DFT results

* chalcopyrite cadmium germanium phosphide, Fe_{Cd} center, substitution level 1/8: GGA-PBEsol (remark: doubtful: the moment doesn't fit the electron count, so bands are partly filled on this k-mesh) net spin moment of the cell 3.781 μB, largest spin moment on one atom 2.733 μB